DD-r2SCAN gives Au(Hf) in ordered Hf0.5Zr0.5O2 [Pc] (M_tot = 1 μ_B at q = 0, M_tot = 0 μ_B at q = -1) (remark: such values missed their lab check) an E_rel (q = 0, from the q = -1 geometry) of 1.15 eV, a Huang–Rhys factor in charge state 0, starting from the geometry of charge state -1 of 32, a 1D effective phonon energy ħΩ, charge 0, 0/-1 CCD of 31 meV, an E_rel (q = -1, from the q = 0 geometry) of 1.19 eV, a Huang–Rhys factor in charge state -1, starting from the geometry of charge state 0 of 39 and a 1D effective phonon energy ħΩ, charge -1, 0/-1 CCD of 25 meV.

HSE06 gives the (Si(Hf) + W(Hf)) complex in monoclinic hafnium oxide [P21/c] (total magnetic moment 1 μB for q = -1 and 2 μB for q = -2, metastable configuration at q = -1) (remark: may be a broken-symmetry spin state; such values missed their lab check) an E_rel (q = -1, from the q = -2 geometry) of 1.34 eV, a Huang–Rhys factor in charge state -1, starting from the geometry of charge state -2 of 36, a 1D effective phonon energy ħΩ, charge -1, -1/-2 CCD of 32 meV, an E_rel (q = -2, from the q = -1 geometry) of 1.12 eV, a Huang–Rhys factor in charge state -2, starting from the geometry of charge state -1 of 36 and a 1D effective phonon energy ħΩ, charge -2, -1/-2 CCD of 26 meV.

DD-r2SCAN gives Zn on Si's site next to interstitial F in diamond cubic Si [Fd-3m] (net spin 1 μB at charge 0 and 0 μB at charge -1) (remark: such values missed their lab check) an E_rel (q = 0, from the q = -1 geometry) of 0.14 eV, a Huang–Rhys factor in charge state 0, starting from the geometry of charge state -1 of 6.7, a 1D effective phonon energy ħΩ, charge 0, 0/-1 CCD of 21 meV, an E_rel (q = -1, from the q = 0 geometry) of 0.18 eV, a Huang–Rhys factor in charge state -1, starting from the geometry of charge state 0 of 7.1 and a 1D effective phonon energy ħΩ, charge -1, 0/-1 CCD of 25 meV.

DD-r2SCAN predicts that the (As(Si) + V(Si)) complex in 4H-silicon carbide (hexagonal and quasi-cubic Si sites, net spin 1 μB at charge -2 and 0 μB at charge -3, metastable configuration at charge -2) (remark: such values missed their lab check) has an E_rel (q = -2, from the q = -3 geometry) of 0.40 eV, a Huang–Rhys factor in charge state -2, starting from the geometry of charge state -3 of 5.3, a 1D effective phonon energy ħΩ, charge -2, -2/-3 CCD of 68 meV, an E_rel (q = -3, from the q = -2 geometry) of 0.43 eV, a Huang–Rhys factor in charge state -3, starting from the geometry of charge state -2 of 5.4 and a 1D effective phonon energy ħΩ, charge -3, -2/-3 CCD of 73 meV.

DD-r2SCAN gives the (Ge(Si) + P(Si)) complex in β-silicon nitride (M_tot = 0 μ_B at q = +1, M_tot = 1 μ_B at q = 0) (remark: one charge is never the lowest (negative U); such values missed their lab check) an E_rel (q = +1, from the q = 0 geometry) of 1.66 eV, a Huang–Rhys factor in charge state +1, starting from the geometry of charge state 0 of 33, a 1D effective phonon energy ħΩ, charge +1, +1/0 CCD of 46 meV, an E_rel (q = 0, from the q = +1 geometry) of 1.20 eV, a Huang–Rhys factor in charge state 0, starting from the geometry of charge state +1 of 25 and a 1D effective phonon energy ħΩ, charge 0, +1/0 CCD of 43 meV.

r2SCAN predicts that the (P(Si) + V(Si)) complex in alpha-quartz silica (total magnetic moment 1 μB for q = -2 and 0 μB for q = -3, metastable configuration at q = -3) (remark: one charge is never the lowest (negative U); an unsure charge correction; such values missed their lab check) has an E_rel (q = -2, from the q = -3 geometry) of 1.13 eV and an E_rel (q = -3, from the q = -2 geometry) of 1.78 eV.

HISS predicts that Te(O) in alpha-alumina (total magnetic moment 1 μB for q = +3 and 0 μB for q = +2, metastable configuration at q = +3) (remark: one charge is never the lowest (negative U); such values missed their lab check) has an E_rel (q = +3, from the q = +2 geometry) of 1.35 eV, a Huang–Rhys factor in charge state +3, starting from the geometry of charge state +2 of 28, a 1D effective phonon energy ħΩ, charge +3, +3/+2 CCD of 38 meV, an E_rel (q = +2, from the q = +3 geometry) of 1.53 eV, a Huang–Rhys factor in charge state +2, starting from the geometry of charge state +3 of 32 and a 1D effective phonon energy ħΩ, charge +2, +3/+2 CCD of 40 meV.

HSE06 predicts that La(Zr) in monoclinic zirconia (M_tot = 3 μ_B at q = +2, M_tot = 2 μ_B at q = +1) (remark: the same atoms are lower as another defect; from an extrapolated curve; such values missed their lab check) has an E_rel (q = +2, from the q = +1 geometry) of 1.07 eV and a Huang–Rhys factor in charge state +2, starting from the geometry of charge state +1 of 27.